Computed values

According to r2SCAN meta-GGA, MgAl2Si2 (space group P-3m1, No. 164) has a volume of 19.1 Å^3/atom.
At the PET-OMat-S (machine-learned potential) level, Al2P (space group P-3m1, No. 164) (remark: without LO-TO splitting) shows a top zone-centre optical mode of 325 cm⁻¹.
At the r2SCAN meta-GGA level, SnZnSe2 (space group P63mc) (remark: doubtful: it includes the strain energy of another functional's geometry) shows a formation energy from the elements of -0.54 eV/atom.
At the r2SCAN meta-GGA level, Ti3NiPd2Ge3 (space group Amm2) (+3% uniaxial strain along [100]) (remark: without LO-TO splitting) shows a top zone-centre optical mode of 278 cm⁻¹.